Simulation summary

- baddeleyite (ZrO<sub>2</sub>), substitutional Hf on the Zr site adjacent to substitutional N on the O site, 0 charge state, spin-1/2, at the O site with 3 Zr neighbors at an average distance of 2.09 Å, near-C1 symmetry: r2SCAN on HSE06 geometries (remark: this charge is never the stable one) combined contribution of all hafnium atoms to the net spin magnetisation -0.01 electrons, combined contribution of all nitrogen atoms to the net spin magnetisation 0.83 electrons, combined contribution of all oxygen atoms to the net spin magnetisation 0.18 electrons, combined contribution of all zirconium atoms to the net spin magnetisation -0.01 electrons
- AlN, substitutional O on the N site adjacent to substitutional O on the N site, charge -1, spin 1/2, about C1 symmetry, nucleus: Al with 4 N at 1.85 to 1.90 Å, 5.32 Å from the atom with the most spin: HSE06 (remark: this charge is never the stable one; the isotropic part lacks core polarization) aluminum-27 A-tensor principal value closest to zero 26.8 MHz, intermediate-magnitude principal component of A(²⁷Al) 27.0 MHz, largest-magnitude principal component of A(²⁷Al) 31.0 MHz
- hexagonal La<sub>2</sub>O<sub>3</sub>(0001) hydroxylated to 10.0 OH/nm², reaction OH* + H2S → SH* + H2O (surface group's replacement), 1.20 nm² slab cell: HSE06-D3(BJ)//r2SCAN+rVV10 (remark: not checked against measurements; the product isn't quite the equation's) reaction energy from separated reactants to separated products -0.51 eV, reaction energy from separated reactants to adsorbed products, before desorption -0.83 eV, desorption energy E<sub>des</sub> (gaseous product) 0.32 eV
- zinc blende CdS, interstitial Pd, using elemental reference phases for the atomic chemical potentials: rev-vdW-DF2 with HSE06 band edges (remark: a lower state may be missing; not checked against measurements) defect formation energy at mid-gap 1.36 eV, stable charge state q at midgap E<sub>F</sub> 0.00 e